Simulation summary

DFT-PBEsol predicts that orthorhombic NiCo2Ta (#25) has a density of states within about 0.2 eV of the Fermi level of 0.869 states/eV per atom, a mean Fermi velocity of 2.684 10⁵ m/s, a spin polarisation near the Fermi level of -40.59 % and a largest spin moment on one atom of 1.393 μB.
revTPSS gives rhombohedral CoFe (#166) a density of states within about 0.2 eV of the Fermi level of 0.972 states/eV per atom, a mean Fermi velocity of 3.015 10⁵ m/s, a spin polarisation near the Fermi level of -68.05 % and a largest spin moment on one atom of 2.589 μB. When CoFe (Pm-3m) is measured, the ordered moment is 2.9 μB (for Fe).
DFT (LDA) predicts that rhombohedral AlSb (#166) has a density of states within about 0.2 eV of the Fermi level of 0.522 states/eV per atom and a mean Fermi velocity of 13.34 10⁵ m/s.
DFT-PBEsol gives monoclinic Pt3PdSiGe3 (#6) ((010)-plane biaxial strain: -0.8%) a density of states within about 0.2 eV of the Fermi level of 0.242 states/eV per atom, an energy relative to the unstrained cell of 1.266 meV/atom and a mean in-plane stress, positive in tension of -1.524 GPa.